amorphous InGaZnO4 of low density (4.75 g/cm³), O atom (bonded to 2 Ga and 1 Zn at 1.86 to 1.99 Å), defect-free, quenched sample 7 by r2SCAN with semicore states (remark: such values missed their lab check; a learned potential made the glass) => electric quadrupole coupling constant C_Q of the O-17 nucleus 4.98 MHz